Compound & Space group & Functional & Result \\
\hline
tetragonal Sr$_2$Ir$_2$AlSi & #99 & HSE06 hybrid DFT & electronic DOS in a window of about ±0.2 eV centered on the Fermi energy 0.438 states/eV per atom; Hill shear modulus 39.60 GPa; E$_{Hill}$ 91.82 GPa; elastic modulus C$_{11}$ 176.7 GPa; elastic modulus C$_{12}$ 45.91 GPa; elastic modulus C$_{13}$ 20.44 GPa \\
trigonal Zr$_2$TiNbN$_4$ & #156 & vdW-DF3-opt2 & electronic DOS in a window of about ±0.2 eV centered on the Fermi energy 0.417 states/eV per atom \\